First-principles data

When a (100)-oriented BaMg$_{2}$Ge$_{2}$ surface (#139) (9.2 Å thick film) is calculated with HSE06 (remark: doubtful: it includes the strain energy of another functional's geometry), the surface energy is 0.87 J m⁻².